Computed values

short-circuited RhAl(001)/Ga0.67Sc0.33N(0001)/RhAl(001) capacitor with a wurtzite film and Al-terminated electrodes, 8 cation planes thick, ordered alloy with zigzag chains of the rarer cation, CsCl-type RhAl strained to fit the film, abrupt single-domain model by r²SCAN+rVV10 (remark: this method missed its lab check; includes any change in the interface's bonding) -> ΔΦ_B for electrons (P away from electrode − P toward electrode) -1.26 eV, λ_eff -0.045 angstrom
monoclinic HfO2 (P21/c), C on O's site next to Sn on Hf's site, on the O site with 3 Hf neighbours at a mean 2.08 Å, net spin 0 μB at charge +2 and 1 μB at charge +1, in a metastable form at charge +1 by r2SCAN (remark: it has rearranged away from the named sites; one charge is never the lowest (negative U); such values missed their lab check) -> Franck–Condon shift d_FC in charge state +2, from the geometry of charge state +1 1.11 eV, Huang–Rhys factor in charge state +2, starting from the geometry of charge state +1 37, 1D effective phonon energy ħΩ, charge +2, +2/+1 CCD 24 meV, 1D effective phonon energy ħΩ, charge +1, +2/+1 CCD 19 meV
gallium zinc oxide (amorphous, 2 Ga per 1 Zn), O atom (bonded to 2 Ga and 1 Zn; 3.93 Å from the defect) at interstitial H (charge -1; as H on metal; nearest metals Zn at 1.6 Å, Ga at 1.8 Å, Ga at 2.9 Å, Zn at 3.1 Å and Zn at 3.2 Å) by r2SCAN (remark: not checked against measurements; a learned potential made the glass; usually not the lowest form at this charge; without the cell's charged background, about 0.2 eV higher per unit of positive charge; with the core hole its sign may differ) -> initial-state ΔBE(O 1s) vs. the O mean in the defect-free film -0.16 eV, defect-induced initial-state shift in the O 1s binding energy of the same atom -0.17 eV
4H-SiC (No. 186), defect pair of Ga replacing Si and S replacing C, 4H polytype, charge +1, Cs symmetry by PBEsol at r²SCAN's lattice -> average distance between the defect S atom and 3 neighboring Si atoms 2.159 angstrom